compound, theory, result
O* on the Pd(111)-supported Pt monolayer with +5% applied strain, "BEEF-vdW (VASP, free layers: 3, k points: 12, layers: 6)", adsorption energy ΔE_O at θ = 1/4 ML -1.40 eV; change in surface work function upon adsorption of 1/4 ML 0.11 eV
O/Pd(111) (ε = +1%), r2SCAN (VASP), adsorption energy ΔE_O at θ = 1/4 ML -1.55 eV; out-of-plane O vibration frequency at 1/4 monolayer 429 cm^-1